First-principles data

beta-Ga2O3 (C2/m), S on O's site next to a vacancy of Ga, on the Ga site with 4 O neighbours at a mean 1.84 Å and the O site with 3 Ga neighbours at a mean 1.87 Å, net spin 0 μB at charge +3 and 1 μB at charge +2
functional: DD-r2SCAN
remark: it has rearranged away from the named sites; the same atoms are lower as another defect; one charge is never the lowest (negative U); one vibration describes it poorly; the host also self-traps holes; from an extrapolated curve; such barriers missed their lab check, and real ones can be far lower
Marcus hole-capture barrier, q = +2: 0.85 eV

monoclinic HfO2 (P21/c), Mg on Hf's site next to Y on Hf's site, in its lowest form at each charge
functional: DFT-HSE06
remark: the supercell may bias an open shell's anisotropy; not checked against measurements
formation energy change ΔE_form of the defect in charge state 0 for a -1.5% hydrostatic change in cell volume: 133 meV
formation energy change ΔE_form of the defect in charge state 0 for a +1.5% hydrostatic change in cell volume: -119 meV
E_form(ε_biax = -2%) − E_form(ε_biax = 0), (001) plane, q = 0: 174 meV
E_form(ε_biax = +2%) − E_form(ε_biax = 0), (001) plane, q = 0: -264 meV
strain-induced shift in formation energy for charge state q = 0, uniaxial stress along [100], ε = -1%: 72 meV
strain-induced shift in formation energy for charge state q = 0, uniaxial stress along [100], ε = +1%: -73 meV

amorphous In-Ga-Zn-O (In:Ga:Zn = 2:3:1), In atom (bonded to 6 O; 2.61 Å from the defect) at interstitial H (charge +1; as a hydroxyl; nearest metals Ga at 2.3 Å, In at 2.6 Å, In at 2.7 Å, In at 2.9 Å and In at 2.9 Å)
functional: HSE06 on r2SCAN geometries
remark: such values missed their lab check, which had only other elements; a learned potential made the glass; the sign means little, as η is near 1
C_Q(¹¹⁵In): 137 MHz

reaction Ir(EtCp)(cod)(g) + AlH3(N(CH3)3)(g) → IrAl(s) + cyclo[C(CHCH3)CHCHCHCH](g) + N(CH3)3(g) + 4 C2H4(g), cod: 1,5-cyclooctadiene
functional: ωB97M-V with measured sublimation enthalpies and rev-vdW-DF2's formation energy of the solid
remark: this method missed its lab check
ΔH_r at 298 K: 0.83 eV

single Pt adatom on the Cu(110) surface
functional: transition-state theory on PBEsol with r2SCAN+rVV10's prefactor
remark: the same calculation in r2SCAN+rVV10 missed its lab check on barriers
hopping rate per path in the easiest direction at 25 °C: 3600 s⁻¹
hopping rate per path in the easiest direction at 100 °C: 200000 s⁻¹
hopping rate per path in the easiest direction at 250 °C: 2e+07 s⁻¹
hopping rate per path in the easiest direction at 400 °C: 2.6e+08 s⁻¹

indium gallium oxide (amorphous, 3 In per 1 Ga), O atom (bonded to 4 In at 2.15 to 2.36 Å), non-defective cell, melt-quench realization 7
functional: r2SCAN with semicore states
remark: such values missed their lab check; a learned potential made the glass
¹⁷O QCC (C_Q): 2.32 MHz

indium zinc oxide (amorphous, 1 In per 5 Zn), H atom (neighbours Zn at 1.66 Å (which has 3 O), Zn at 1.69 Å (3 O); nearest O at 2.61 and 2.67 Å) at an O vacancy holding two H (charge +2; as one H on metal and a hydroxyl; the missing O was bonded to 4 Zn; nearest metals Zn at 1.9 Å, Zn at 2.0 Å, Zn at 2.2 Å, Zn at 2.4 Å and Zn at 2.7 Å)
functional: LAK on r2SCAN geometries
remark: such values missed their lab check, which had only other elements; a learned potential made the glass
²H NMR quadrupolar coupling parameter C_Q: 0.058 MHz
quadrupolar asymmetry parameter η_Q: 0.56

adlayer of cod on Al/Cu-terminated θ-CuAl2(101), 1.41 nm² cell, cod: 1,5-cyclooctadiene
functional: rev-vdW-DF2
remark: not checked against measurements
coverage-averaged adsorption energy at 0.7/nm², per adsorbate, negative when stable: -0.58 eV
coverage-averaged adsorption energy at 1.4/nm², per adsorbate, negative when stable: -0.62 eV
coverage-averaged adsorption energy at 2.1/nm², per adsorbate, negative when stable: -0.67 eV
coverage-averaged adsorption energy at 2.8/nm², per adsorbate, negative when stable: -0.66 eV
coverage-averaged adsorption energy at 3.6/nm², per adsorbate, negative when stable: -0.42 eV

Si0.5Ge0.5(100) slab with one Si-bound OH and one Ge-bound H per dimer, alternating between the two sides of the row, Xe atom (no bond to the surface) of reacted XeF2 (split into Xe (with no bond to the surface), F (on Ge) and F (on Si)), adsorbed at a surface density of 0.82 × 10¹⁴ per cm²
functional: HSE06 ΔSCF on r2SCAN+rVV10 geometries
remark: not checked against measurements; one random arrangement of the alloy; other products may be lower
Xe 3d5/2 binding energy shift relative to Xe bonded to 2 F in gas-phase XeF2: -4.49 eV

4H-SiC(000-1):H (1 H per top C), etch step (*Si)3CH + CF3(g) → (*Si)3C• + CHF3(g) (CF3• taking H), lateral cell size: 0.98 nm²
functional: transition-state theory on r2SCAN+rVV10
remark: this method missed its lab check on barriers; on the hexagonally stacked one of this polytype's two terraces; semilocal DFT tends to lower or remove radicals' barriers
base-10 logarithm of the reaction rate in s⁻¹ per unoccupied site, starting from the gaseous reactant at 1 Torr and 25 °C: 4.4
base-10 logarithm of the reaction rate in s⁻¹ per unoccupied site, starting from the gaseous reactant at 1 Torr and 250 °C: 3.6
base-10 logarithm of the reaction rate in s⁻¹ per unoccupied site, starting from the gaseous reactant at 1 Torr and 600 °C: 3.4

Al2O3/Al0.25Ga0.75N(0001) with N_O near the interface, Ga-face (0001) Al0.25Ga0.75N against a-Al2O3, interface 1, 1.0 Å into the amorphous side, local environment 2 Al + 1 Ga
functional: DFT-HSE06
remark: one site in one model; includes a wider rearrangement of the stack; not converged with the cell's size; this method missed its lab check
effective correlation energy U_eff at charge state +1: -0.60 eV

Si-for-Hf substitution at the (010)-plane 180° ferroelectric domain wall in o-phase (Pca2_1) HfO2, tetragonal pattern kept, polar layers in register, +1% biaxial strain transverse to the polar axis, charge 0, defect at (0, 0, 0) (non-polar parent cell), 1 defect per 53 Å² of wall, path with O staying inside its cation tetrahedron
functional: LDA on r2SCAN+rVV10 geometries
remark: not checked against measurements; the wall slides freely from some places
highest overall energy barrier for domain-wall motion past the defect in the easier direction: 1.073 eV
overall energy barrier for the domain wall to pass the defect, harder direction: 1.074 eV

the reaction CH3CH2OH* → CH3CHOH* + H* on Rh(111) precovered with 9.9 F per nm², 1.01 nm² cell
functional: r2SCAN+rVV10//rev-vdW-DF2
remark: the same calculation in rev-vdW-DF2 missed its lab check on clean surfaces' barriers; the slab's lower magnetic state isn't used
activation energy from the adsorbed reactant: 0.86 eV

cubic InAl3P4 (P-43m), substitutional vanadium impurity at the In site, alloy with ordered site occupancies
functional: DD-RSH-CAM
minimum V–P interatomic distance in charge state 0: 2.42 angstrom
V off-site displacement, q = 0: 0.01 angstrom
minimum V–P interatomic distance in charge state -1: 2.47 angstrom
V off-site displacement, q = -1: 0.11 angstrom

A-La2O3, N–N complex (N_O–N_O), charge +1, spin 1/2, on the O site with 6 La at a mean 2.73 Å and the O site with 4 La at a mean 2.39 Å, about Cs symmetry, nucleus: La with 6 O at 2.35 to 2.78 Å and 1 N at 2.65 Å, 2.65 Å from the atom with the most spin
functional: DFT-HSE06
remark: this charge is never the stable one
net unpaired spin inside the atomic Voronoi polyhedron: 0.020 electrons
site-projected net spin of s character (PAW sphere): 0.001 electrons
integrated p spin density inside the atomic PAW sphere: 0.005 electrons
d-orbital spin population in the atom's PAW sphere: 0.007 electrons
atomic f spin population ρ_f (PAW sphere): 0.005 electrons

sphalerite ZnSe, Cl–In complex (Cl_Se–In_Zn), charge 0, Cs symmetry, local vibrational mode: the only one
functional: DFT-r2SCAN
remark: the structure may be metastable in r2SCAN
fractional contribution of the defect's chlorine atom to the kinetic energy of the mode: 0.66
greater of the fractional contributions to the mode kinetic energy from the 2 Zn neighbours 2.37 Å away from the Cl of the defect: 0.07
fraction of the mode's kinetic energy on a Zn atom 2.37 Å from the defect's Cl atom (smaller fraction of 2 such atoms): 0.07
angle between ⟨110⟩ and the displacement of the defect Cl atom: 0 °